DFT results

formula, space group, system, experimental value, functional, remark, result
CdSnN2, R3m, -, -, PET-MAD-S 1.6 (machine-learned potential), -, G_Hill 41.24 GPa; Hill-averaged Young's modulus 110.7 GPa; elastic modulus C11 185.6 GPa; elastic modulus C12 86.20 GPa; elastic modulus C13 73.91 GPa; elastic modulus C33 209.7 GPa
Cd4O4SbY, "P4/mmm, No. 123", -, -, DFT (LDA), -, G_Hill 30.98 GPa; Hill-averaged Young's modulus 83.77 GPa; elastic modulus C11 148.6 GPa; elastic modulus C12 97.60 GPa; elastic modulus C13 61.58 GPa; elastic modulus C33 125.7 GPa
Al2GaIn3N6, "P3m1, No. 156", "P3m1-type order, 12% pairs of dissimilar atoms", -, PET-OMat-S (machine-learned potential), -, G_Hill 74.53 GPa; Hill-averaged Young's modulus 190.7 GPa; elastic modulus C11 244.4 GPa; elastic modulus C12 92.01 GPa; elastic modulus C13 82.92 GPa; elastic modulus C33 293.3 GPa
CaO6Sn2Sr, "P4/mmm, No. 123", -, -, DFT-PBE, -, G_Hill 83.63 GPa; Hill-averaged Young's modulus 210.7 GPa; elastic modulus C11 283.8 GPa; elastic modulus C12 78.37 GPa; elastic modulus C13 76.15 GPa
α-Fe, -, initial structure: BCC, "shear modulus = 82 GPa (α bcc), Young's modulus = 207 GPa (annealed), C11 = 237 GPa (α, bcc, single crystal, 298 K), C12 = 135 GPa (single crystal, 293 K), C44 = 116 GPa (bcc, 250 K)", PET-OMat-S (machine-learned potential), -, G_Hill 81.40 GPa; Hill-averaged Young's modulus 199.9 GPa; elastic modulus C11 203.6 GPa; elastic modulus C12 81.94 GPa; elastic modulus C44 98.91 GPa
B4Fe2NiPt, "Pm, No. 6", -, -, MACE-MPA-0 (machine-learned potential), -, G_Hill 66.28 GPa; Hill-averaged Young's modulus 183.1 GPa
AgFe6Pt, "P4/mmm, No. 123", -, -, PET-OMat-S (machine-learned potential), doubtful: it relaxed to a cell whose proportions differ from the given one's by over 8%, G_Hill 46.84 GPa; Hill-averaged Young's modulus 125.5 GPa; elastic modulus C11 188.8 GPa; elastic modulus C12 69.43 GPa; elastic modulus C13 127.5 GPa; elastic modulus C33 160.8 GPa
ordered InP0.5As0.5, "I-42d, No. 122", -, -, GFN1-xTB (tight binding), -, G_Hill 19.53 GPa; Hill-averaged Young's modulus 52.83 GPa; elastic modulus C11 76.53 GPa; elastic modulus C12 50.77 GPa; elastic modulus C13 51.26 GPa; elastic modulus C33 76.62 GPa